| crystal | space group | case | method | remark | result | experiment |
|---|---|---|---|---|---|---|
| HfZr2TiN4 | C2/m | +1% strain applied along the [001] axis | r2SCAN | - | density of states within about 0.2 eV of the Fermi energy 0.367 states/eV per atom; elastic strain energy 1.234 meV per atom; uniaxial stress σ (positive in tension) 3.543 GPa | - |
| Co3Ni2Si10 | R-3m | - | PET-OMat-S (machine-learned potential) | - | elastic stiffness coefficient c44 51.17 GPa | - |
| frohbergite (FeTe2) | - | - | PBE | doubtful: the gap is so narrow that the bands may be crossed or inverted | theoretical minimum direct band gap 0.626 eV | - |
| Zn7S6Se | Imm2 | - | LDA | - | harmonic mean of the directional hole effective masses 0.413 m₀ | - |
| Co3GeSi2 | Cmmm | +2% biaxial strain in the (010) plane | PET-OMat-S (machine-learned potential) | - | atomic volume 11.5 Å³ per atom | - |
| MgCdSn2O4 | P4mm | - | r2SCAN | - | theoretical electronic band gap 0.90 eV | - |
| ZrSn2GeSi2N8 | Pm | - | PBE | - | atomic volume 14.1 Å³ per atom | - |
| rutile GeO2 | - | +2.4% (001) biaxial strain | PBE0 | - | theoretical minimum direct band gap 3.646 eV | unstrained GeO2 (rutile, P42/mnm): band gap 4.68 eV |
| V2ZrSi2 | I4/mmm | - | PBEsol | - | out-of-plane (c-axis) ρλ product 13.86 10⁻¹⁶ Ω m² | - |
| ferroelectric LiTaO3 | R3c | - | PBEsol | - | unit cell dimension a 5.144 Å; length of lattice vector c 13.78 Å; ρ_calc 7.442 g cm⁻³; average nearest-neighbor distance 1.945 Å; minimum distance from O to its nearest neighbors 1.922 Å; longest O–X distance (X = first-shell neighbor) 2.285 Å | a = 5.153, c = 13.755 Å (rhombohedral), density 7.45 g/cm³ (3m, single crystal) |
| La3NbO7 | Cmcm | -1.2% strain applied along the [100] axis | r2SCAN | - | longest O–X distance (X = first-shell neighbor) 2.432 Å; average Poisson strain 0.486 % | - |
| Sb2RuFeO6 | Pmm2 | - | PBEsol | doubtful | density of states within about 0.2 eV of the Fermi energy 0.355 states/eV per atom; electron spin polarization in an energy window around EF -56.97 %; largest single-site spin moment (m_max) 3.458 μB | - |
| Mg2CdZnO4 | R3m | at 4.5 GPa | PET-OMat-S (machine-learned potential) | - | atomic volume 10.5 Å³ per atom | - |
| Na6SbBi | P-6m2 | - | PBE | - | formation enthalpy -0.41 eV atom⁻¹ | - |
| WMo | C2/m | +1.5% strain applied along the [010] axis | EAM (force field) | - | elastic strain energy 3.944 meV per atom; uniaxial stress σ (positive in tension) 5.340 GPa | - |
| CuInSn2 | P-6m2 | - | LDA | - | atomic volume 22.6 Å³ per atom | - |
| LaYO3 | P3m1 | - | GW (G0W0 from PBE) | - | theoretical electronic band gap 5.70 eV | - |
| CdSn3S4 | P4mm | - | rev-vdW-DF2 | - | atomic volume 24.8 Å³ per atom | - |
| Mg3Zn2O5 | C2/m | +1.6% (001) biaxial strain | HSE06@PBE | - | theoretical electronic band gap 4.08 eV | - |
| Zr3TiO8 | I-42m | - | PBE | - | atomic volume 11.2 Å³ per atom | - |
| Hg5Se4Te | Imm2 | - | PET-OMAD-S (machine-learned potential) | - | G_VRH 13.15 GPa; Young's modulus (Voigt–Reuss–Hill average) 36.06 GPa; Poisson's ratio (Voigt–Reuss–Hill average) 0.371; vL (polycrystal) 2.823 km/s; transverse sound velocity vt of the polycrystalline aggregate 1.280 km/s; Debye temperature from elastic wave velocities 138.4 K | - |
| LaYAl2O6 | R32 | -3% (10-10) biaxial strain | HSE06 | doubtful: the cells may differ in a second way, such as a distortion that only some of them made, so their differences needn't come from the stated change | theoretical electronic band gap 5.50 eV | - |
| CsKPdBr4 | Pmmm | [100], [010] shear strain component = +4.5% | HSE06 | - | theoretical electronic band gap 2.57 eV | - |
| W2GeSi3 | Pm | - | SevenNet-l3i5 (machine-learned potential) | - | G_VRH 95.97 GPa; Young's modulus (Voigt–Reuss–Hill average) 251.3 GPa; Poisson's ratio (Voigt–Reuss–Hill average) 0.309; vL (polycrystal) 5.817 km/s; transverse sound velocity vt of the polycrystalline aggregate 3.057 km/s; Debye temperature from elastic wave velocities 420.9 K | - |